Simulation summary

Q: What does r²SCAN+rVV10 with HSE06 band edges give for CaCl2 (010) (Pnnm) on top of SiB3 (010) (Imma)?
A: The valence offset (film less substrate) is -3.11 eV and the conduction offset (film less substrate) is 1.75 eV.

Task: estimate the r²SCAN result for ruthenium in copper.
Answer: slope of the stacking-fault energy 1.54 mJ/m² per at.%, stacking-fault energy of the pure metal 51.1 mJ/m² and volume added per dissolved atom 3.06 Å³

Task: estimate the r²SCAN+rVV10 result for LiF (100) (Fm-3m) grown on PbBi2S4 (001) (Pnma).
Answer: work of separation 0.213 J/m², shortest distance across 2.69 Å and interface dipole -0.434 eV

Q: What does r²SCAN+rVV10 give for tetragonal YCo2Si2 [I4/mmm] (partner: Mg(0001))?
A: The work of adhesion to Mg(0001) by r2SCAN+rVV10 is 1.89 J/m² and the wetting ratio with Mg(0001) by r2SCAN+rVV10 is 1.34.

Q: What does r²SCAN give for tetragonal TiNi9Ge2 [P4/mmm]?
A: The bulk modulus is 214 GPa.

Q: What does r²SCAN+rVV10 give for In (101) (I4/mmm) grown on SnF4 (001) (I4/mmm)?
A: The shortest distance across is 2.37 Å and the interface dipole is -3.07 eV.

Q: What does r²SCAN give for orthorhombic Zr3P(110) [Pnma]?
A: The surface energy is 1.84 J/m².

Q: What does r²SCAN+rVV10 give for Pm-3m SrTl(100) on Fm-3m NaF(100) (remark: this method failed a lab check: work of separation)?
A: The work of separation is 0.259 J/m².

Q: What does r²SCAN+rVV10 give for LiF (100) (Fm-3m) grown on Li3TaO4 (001) (C2/c)?
A: The work of separation is 0.386 J/m², the shortest distance across is 2.08 Å and the interface dipole is -0.640 eV.

Task: estimate the r²SCAN+rVV10 with HSE06 band edges result for CaMgC2O6 (10-14) (R-3) on top of InBO3 (10-14) (R-3c).
Answer: valence offset (film less substrate) -0.520 eV and conduction offset (film less substrate) 1.92 eV

Q: What does HSE06+SOC give for In0.6875Ga0.3125As/In0.4375Al0.5625As on In0.25Ga0.75As(001)?
A: The electron barrier from the first layer into the second is 0.736 eV, the hole barrier from the first layer into the second is 0.390 eV, the theoretical first layer's gap is 0.505 eV and the theoretical second layer's gap is 1.63 eV.

Task: estimate the r²SCAN+rVV10 with HSE06 band edges result for ZnS (100) (F-43m) on top of MnSe (100) (Fm-3m).
Answer: valence offset (film less substrate) -1.12 eV and conduction offset (film less substrate) 0.0889 eV